Simulation summary

When the three-pulse thermal ALD process for CoSi with Co(CH$_2$CHCH$_2$)(CO)$_3$ first, Si$_2$Cl$_6$ second and H$_2$ third on Co- and Si-co-terminated CoSi(100) (doses: 10 Pa for 2 s then 100 Pa for 10 s then 100 Pa for 10 s, with 5 s purges) is calculated with a mean-field microkinetic model on r2SCAN+rVV10//rev-vdW-DF2 (worse than guessing on published processes) (remark: this model missed its lab check; growth from the precursor alone may be false; the model has no sink for the precursor's carbon, so any that stays limits growth; the slab's lower magnetic state isn't used; no growth of CoSi, with solid C favoured; that may be false, as this functional puts deposition too far uphill; not yet steady), the net Co growth per cycle (100 °C) is 0.10 atoms/nm² and the net Si growth per cycle (100 °C) is 0.068 atoms/nm².